Computed values

Crystal	Space group	Case	Method	Remark	Result
Sc₃CAs	Cmcm	lanthanum-on-scandium substitution (La_{Sc}) (14-fold site), doped with 16.7% lanthanum	AM05	-	DOS near EF (about ±0.4 eV) 0.805 states/eV per atom
intermetallic Hf₄RuZn₃	P4/mmm	-	PET-OMAD-S (machine-learned potential)	-	C44 76.06 GPa; Poisson's ratio from the Hill-averaged bulk and shear moduli 0.324; longitudinal sound velocity vl (polycrystalline) 4.042 km s⁻¹; shear sound speed (polycrystalline) 2.061 km s⁻¹; θD from the mean sound velocity 266.3 K
yttrium gallium fluoride (YGaF₆)	Fm3̄m	zirconium-on-yttrium substitution (Zr_{Y}), 1/8 substitution	DFT (PBEsol)	doubtful: the moment doesn't fit the electron count, so bands are partly filled on this k-mesh	net spin magnetic moment per cell 0.750 μB; highest spin moment of any atom 0.409 μB
Ge3Si	Pmc21	(010) surface, 13.7 Å film, hydrogen-capped	r2SCAN meta-GGA	-	electron affinity χ 3.54 eV
Fe7GaAl4	P-3m1	(10-10) surface, 3.5 Å film	PBEsol+SOC	-	E_vac − EF 4.24 eV
Ba2AgO3	Immm	Pb substituting for Ag, 20% Pb	rVV10	-	DOS near EF (about ±0.4 eV) 0.134 states/eV per atom
CaFe₂SiP	I4mm	-	DFT-LDA	-	DOS near EF (about ±0.4 eV) 0.766 states/eV per atom
titanium indium selenide (Ti₃In₂Se₆)	C2/m	-	MACE-MPA-0 (machine-learned potential)	-	incompressibility 30 GPa
intermetallic Mg₅Ga₄Al₄	I4/m	-	HSE06 hybrid DFT	doubtful: it includes the strain energy of another functional's geometry	ΔEf -0.08 eV/atom
lanthanum silver copper germanide (LaAgCuGe₂)	I4̄m2	neutral native lanthanum interstitial (Laᵢ), 25-atom host supercell	DFT (PBEsol)	-	DOS near EF (about ±0.4 eV) 0.358 states/eV per atom
W₃MoSe₃Te₅	Cm	neutral tellurium vacancy (V_{Te}) (site 2 of 5), 24-atom simulation cell, with respect to the elemental phases	rVV10	-	formation energy E_f 2.45 eV
ordered Ba₀.₅Sr₁.₅Cu	C2/m	gold-on-copper substitution (Au_{Cu}) (site 2 of 2), 1/12 substitution	DFT-LDA	-	DOS near EF (about ±0.4 eV) 0.706 states/eV per atom
ordered Ga₀.₃₇₅Al₀.₆₂₅P	Amm2	zinc-on-gallium substitution (Zn_{Ga}) (site 2 of 2), 1/6 substitution	HSE06 hybrid DFT	-	calculated maximum gap around the Fermi energy 1.990 eV; calculated highest occupied to lowest unoccupied eigenvalue gap 0.000 eV
Ni3Sb4O6F6	I-43m	N substituting for O, 1 in 12	DFT (PBEsol)	not the ground state; doubtful: the moment doesn't fit the electron count, so bands are partly filled on this k-mesh	net spin magnetic moment per cell 10.69 μB; highest spin moment of any atom 1.626 μB
Ca2PN3	Cmce	(001) surface, 16.8 Å film	DFT-LDA	-	calculated direct gap Eg,dir 2.536 eV
Nb₂Pt₃S₆Se₄	P3m1	neutral platinum on the sulfur site (Pt_{S}) (site 3 of 6), 45-atom host supercell	r²SCAN+D3(BJ)	-	mean radial displacement of the defect's first coordination shell (positive outward) -0.091 Å; largest displacement magnitude among host-lattice atoms 0.245 Å